DFT results

At the LAK on r²SCAN geometries level, Br-substituted ZnO (P63mc, O-site dopant fraction 6.25%, dopant concentration 2.6×10²¹ cm⁻³) (regularly spaced neutral dopants, constrained to the pristine r2SCAN cell, no SO coupling) (remark: the same calculation in HSE06 missed its lab check; the Fermi level is uncertain) shows a Fermi level above the valence band edge of 3.113 eV and a rise of the absorption edge of 1.876 eV.
According to LAK on r²SCAN geometries, N-doped 4H-SiC (P6₃mc, 0.781% of C sites substituted, 3.8×10²⁰ cm⁻³) (uncharged dopants in a regular array, each on a hexagonal site next to 4 silicon atoms, r2SCAN lattice as before doping, 3m symmetry at the dopant, SOC ignored) (remark: the same calculation in HSE06 missed its lab check; another form is close in energy, and other methods may prefer it) has a Fermi level above the valence band edge of 3.175 eV, an optical effective mass of the electrons of 0.445 m_e and a unscreened plasma energy of 1.08 eV.
According to LAK on r²SCAN geometries, sulfur-doped InAs (F-43m) with a dopant concentration of 6.6×10²⁰ atoms/cm³ (3.7% of the arsenic replaced) (periodic doping, neutral charge state, lattice vectors held at pristine r2SCAN+rVV10 values, SOC off) (remark: the same calculation in HSE06 missed its lab check; the Fermi level is uncertain; the sampled k-points may miss some valleys) has a Fermi level above the valence band edge of 1.772 eV and a rise of the absorption edge of 1.303 eV.
At the HSE06 on r²SCAN geometries level, β-phase Ga2O3 (C2/m) at a doping level of 1.6×10²¹ cm⁻³ (Ge substituting for 4.17% of the Ga atoms) (uncharged dopants in a regular array, each next to 4 oxygen atoms, r2SCAN lattice as before doping, mirror-only site symmetry, SOC ignored) (remark: this method missed its lab check; another form is close in energy, and other methods may prefer it) shows a Fermi level above the valence band edge of 5.291 eV, a rise of the absorption edge of 1.165 eV, an optical effective mass of the electrons of 0.451 m_e and a unscreened plasma energy of 2.20 eV.